Computed values

When a (001) superlattice of rock-salt MgO and ZnO (1 and 1 cation planes in turn, stress-free, space group P4/mmm) is calculated with r2SCAN+rVV10 (remark: not checked against measurements), the mean bond length of Mg is 2.113 Å, the shortest bond of Mg is 2.111 Å, the effective coordination number of Mg is 6, the largest displacement of Mg from its ideal site is 0.00 Å, the mean bond length of Zn is 2.113 Å and the shortest bond of Zn is 2.111 Å.